Simulation summary

optPBE-vdW gives a neutral N interstitial ($\mathrm{N_{i}}$) in Ca-La-Zn compound CaLa$_{2}$Zn in P4/mmm (32-atom supercell, elemental reference states) (remark: doubtful: it includes the strain energy of another functional's geometry) a formation enthalpy of -2.73 eV. B3LYP gives a neutral I monovacancy (VI) in lithium iodate (LiIO$_{3}$) in P3 (30-site supercell) a calculated energy gap between occupied and unoccupied states of 0.000 eV, a net spin magnetization integrated over the cell of 1 μ_B and a largest local spin magnetic moment μ$_{spin}$ of 0.093 μ_B. DFT-PBEsol gives the (100) facet of Ce-Pd-Cd compound Ce$_{2}$Pd$_{2}$Cd in P4/mbm (thickness t = 11.5 Å) a net spin moment of 0.28 μB/atom. DFT (r2SCAN) predicts that Ag$_{2}$SiTe$_{3}$ in Cm has a unit cell dimension a of 7.688 Å, a lattice parameter b of 13.19 Å and a c of 7.217 Å. N12-SX gives the (11-20) surface of Mg4ZnSe5 in R3m (4.1 Å film) a VBM depth below vacuum of 6.60 eV. MACE-MPA-0 (machine-learned potential) predicts that Nb4Co3Ir in Pm has a Hill-averaged shear modulus G$_{H}$ of 50.62 GPa, an E$_{Hill}$ of 139.7 GPa, a maximum phonon frequency at Γ (simulation cell) of 208.9 cm-1, a Voigt-Reuss-Hill Poisson ratio ν$_{VRH}$ of 0.380, a longitudinal wave velocity of the polycrystalline aggregate of 5.073 km s⁻¹ and a polycrystalline transverse sound velocity of 2.232 km s⁻¹. DFT-PBEsol predicts that the (11$\bar{2}$0) facet of Hf-Ti-Pd-Al compound HfTiPd$_{4}$Al$_{2}$ in P$\bar{6}$m2 (thickness t = 8.4 Å) has an electron work function of 4.53 eV. DFT-PBEsol gives the (100) surface of PdAuAg4 in C2/m (4.3 Å film) (remark: doubtful) an electron work function of 4.42 eV. HISS predicts that the (010) facet of Y-Rh-Pd compound Y$_{6}$Rh$_{5}$Pd in Cmmm (thickness t = 14.4 Å) has a calculated band gap of 0.00 eV. hybrid DFT (HSE06) predicts that a neutral Al vacancy in Sc4Cu2GaAl in R-3m (32-atom cell) has an electronic density of states near the Fermi level (within about 0.4 eV) of 0.542 states/eV per atom. PET-OMat-S (machine-learned potential) gives the Ta-W-Mo compound TaW$_{2}$Mo$_{2}$ in R$\bar{3}$m (remark: without LO-TO splitting) a top zone-centre optical mode of 224 cm-1. DFT (LDA) predicts that a neutral Mn interstitial in MnAu14Ge in Amm2 (32-atom cell) has an electronic density of states near the Fermi level (within about 0.4 eV) of 0.384 states/eV per atom, a spin polarisation in the vicinity of the Fermi level of -17.25 %, a net spin magnetization integrated over the cell of 11.83 μ_B and a largest local spin magnetic moment μ$_{spin}$ of 4.043 μ_B. BEEF-vdW predicts that Cu2FeSiSe4 in Fmm2 has a calculated energy gap between occupied and unoccupied states of 0.153 eV. DFT (r2SCAN) gives a N-for-O substitution (NO) (site 1 of 8) in HfNb$_{2}$TiO$_{8}$ (hafnium niobium titanium oxide) in Pm (substituted fraction x = 1/16) an electronic density of states near the Fermi level (within about 0.4 eV) of 0.213 states/eV per atom. DFT-PBEsol predicts that In$_{2}$Ga$_{2}$AlN$_{5}$ (indium gallium aluminum nitride) in C2 has a calculated min. direct gap of 1.004 eV. DFT (r2SCAN) gives the (100) surface of La3Ir in Pnma (7.3 Å film) an electronic density of states near the Fermi level (within about 0.2 eV) of 1.139 states/eV per atom. DFT-PBEsol predicts that the (110) facet of Ta-W-Mo compound TaW$_{5}$Mo$_{4}$ in P4/mmm (thickness t = 8.9 Å) has an electron work function of 4.79 eV. DFT-PBEsol gives a Mg-for-Zn substitution (MgZn) (site 1 of 3) in Cd$_{3}$HgZn$_{3}$Te$_{7}$ (cadmium mercury zinc telluride) in R3m (substituted fraction x = 1/9) a substitution energy E$_{sub}$ of -0.93 eV. rSCAN gives the Rh-Pt compound RhPt$_{3}$ in Pm$\bar{3}$m an electronic density of states near the Fermi level (within about 0.4 eV) of 1.548 states/eV per atom. WC gives niobium(IV) selenide (NbSe$_{2}$) in P6$_{3}$/mmc an electronic density of states near the Fermi level (within about 0.4 eV) of 0.630 states/eV per atom. hybrid DFT (HSE06) gives a neutral Mo monovacancy (VMo) in Mo-Rh compound MoRh$_{7}$ in Fm$\bar{3}$m (32-site supercell, μ_Mo at the Mo-rich limit) (remark: doubtful: it includes the strain energy of another functional's geometry) a formation enthalpy of 1.71 eV. hybrid DFT (HSE06) predicts that O-site H in UMgBa2O6 in Fm-3m (on 1 of 18 sublattice sites) (remark: doubtful: it includes the strain energy of another functional's geometry) has a substitution energy E$_{sub}$ of 3.97 eV. DFT (r2SCAN) gives KCr$_{3}$O$_{8}$ (potassium chromium oxide) in P$\bar{1}$ a calculated largest gap near E$_{F}$ of 1.205 eV and a calculated energy gap between occupied and unoccupied states of 1.205 eV. DFT-PBEsol gives a neutral Si monovacancy (VSi) (next to 1 Ge and 3 Sn) in SnGeSi$_{3}$ in C2/m (30-site supercell) an electronic density of states near the Fermi level (within about 0.4 eV) of 0.205 states/eV per atom.